Computed values

Si-terminated ZrSi2(021) with one Si atom in the surface plane replaced by Pt, axes c < a < b; rev-vdW-DF2; height h of Pt above the top atoms of the bare surface 0.06 angstrom; off-center displacement of Pt 0.16 angstrom; d_min(Pt–Si) 2.40 angstrom; d_min(Pt–Zr) 2.82 angstrom; partial charge on Pt from Bader analysis -1.18 e; largest shift in a host atom's position 0.06 angstrom
single Pt-for-W substitution 3.1 Å under the terminating Si plane of tetragonal WSi2(112); rev-vdW-DF2; height h of Pt above the top atoms of the bare surface -3.26 angstrom; off-center displacement of Pt 0.12 angstrom; d_min(Pt–Si) 2.57 angstrom; d_min(Pt–W) 3.13 angstrom; partial charge on Pt from Bader analysis -1.14 e; largest shift in a host atom's position 0.26 angstrom
single Pt_Si defect 1.9 Å beneath the Si-terminated NbSi2(10-12) surface; rev-vdW-DF2; height h of Pt above the top atoms of the bare surface -1.86 angstrom; off-center displacement of Pt 0.10 angstrom; d_min(Pt–Si) 2.50 angstrom; d_min(Pt–Nb) 2.69 angstrom; partial charge on Pt from Bader analysis -1.28 e; largest shift in a host atom's position 0.18 angstrom
Pt substituting for one Rh atom at a depth of 4.3 Å in Al/Rh-terminated RhAl(110); rev-vdW-DF2; height h of Pt above the top atoms of the bare surface -4.32 angstrom; off-center displacement of Pt 0.01 angstrom; d_min(Pt–Al) 2.62 angstrom; d_min(Pt–Rh) 2.95 angstrom; partial charge on Pt from Bader analysis -2.11 e; largest shift in a host atom's position 0.06 angstrom
Pt in place of one Si atom in the top plane of the Si/Ti-terminated C54-TiSi2(131) surface, axes chosen so that a < b < c; rev-vdW-DF2; height h of Pt above the top atoms of the bare surface 0.28 angstrom; off-center displacement of Pt 0.28 angstrom; d_min(Pt–Si) 2.55 angstrom; d_min(Pt–Ti) 2.60 angstrom; partial charge on Pt from Bader analysis -1.15 e; largest shift in a host atom's position 0.19 angstrom
platinum substituting for a single nickel atom 3.8 Å beneath the nickel-terminated (100) surface of delta-Ni2Si, cell edges b₀ < a₀ < c₀; rev-vdW-DF2; height h of Pt above the top atoms of the bare surface -3.71 angstrom; off-center displacement of Pt 0.06 angstrom; d_min(Pt–Si) 2.37 angstrom; d_min(Pt–Ni) 2.64 angstrom; partial charge on Pt from Bader analysis -1.30 e; largest shift in a host atom's position 0.17 angstrom
Pt substituting for one Mo atom 4.0 Å beneath the stepped Mo(321) surface; rev-vdW-DF2; height h of Pt above the top atoms of the bare surface -3.94 angstrom; off-center displacement of Pt 0.08 angstrom; d_min(Pt–Mo) 2.73 angstrom; partial charge on Pt from Bader analysis -1.20 e; largest shift in a host atom's position 0.10 angstrom